Calculated properties

Compound, Symmetry, Theory, Computed band gap [eV]
Fe₂Mn₃Se₆, "P31m, no. 157", HSE06, 1.65